Calculated properties

[PBEsol] HfCo4Al8 (I4/mmm), biaxial ε_∥ = +1.5%, (110) plane: lattice constant a = 8.370 Å, lattice constant c = 5.084 Å, density = 5.877 g/cm³, mean distance to the nearest neighbour = 2.506 Å, shortest distance from Hf to its first shell of neighbours = 2.803 Å, longest distance from Hf to its first shell of neighbours = 3.253 Å
[PBE] Nb3Mo3PtAl (R3), +2% [0001] uniaxial strain: lattice constant a = 7.154 Å, lattice constant c = 8.953 Å, density = 9.899 g/cm³, mean distance to the nearest neighbour = 2.599 Å, shortest distance from Mo to its first shell of neighbours = 2.527 Å, longest distance from Mo to its first shell of neighbours = 3.175 Å